single Au atom adsorbed at the B step edge (triangular microfacet) of Rh(111) | DFT-PBEsol (remark: the same calculation in r2SCAN+rVV10 missed its lab check on metal adatoms) | adsorption energy of the adatom attached to the step from the lower terrace, free-atom reference (negative = bound): -4.047 eV
a single Fe adatom at an A step (with a square microfacet) of Re(0001) | RPBE (remark: the same calculation in r2SCAN+rVV10 missed its lab check on metal adatoms) | adsorption energy of the adatom attached to the step from the lower terrace, free-atom reference (negative = bound): -4.542 eV
a single Au adatom at a close-packed step of Pt(100) | r2SCAN+rVV10 (remark: this method missed its lab check on metal adatoms; the program warned about an electronic state) | adsorption energy of the adatom attached to the step from the lower terrace, free-atom reference (negative = bound): -4.002 eV
a single Ni adatom at a close-packed step of Ag(100) | RPBE (remark: the same calculation in r2SCAN+rVV10 missed its lab check on metal adatoms; the adatom is metastable, as it's lower once it enters or rearranges the surface; functionals disagree on its spin) | adsorption energy of the adatom attached to the step from the lower terrace, free-atom reference (negative = bound): -2.654 eV
isolated In adatom at a close-packed step edge of Ni(100) | RPBE (remark: the same calculation in r2SCAN+rVV10 missed its lab check on metal adatoms) | adsorption energy of the adatom attached to the step from the lower terrace, free-atom reference (negative = bound): -3.150 eV
a single Pt adatom at a close-packed step of V(110) | r2SCAN+rVV10 (remark: this method missed its lab check on metal adatoms) | adsorption energy of the adatom attached to the step from the lower terrace, free-atom reference (negative = bound): -7.615 eV
a single Rh adatom at an A step (with a square microfacet) of Pd(111) | RPBE (remark: the same calculation in r2SCAN+rVV10 missed its lab check on metal adatoms; the adatom is metastable, as it's lower once it enters or rearranges the surface; the slab's magnetism may be an artefact) | adsorption energy of the adatom attached to the step from the lower terrace, free-atom reference (negative = bound): -3.950 eV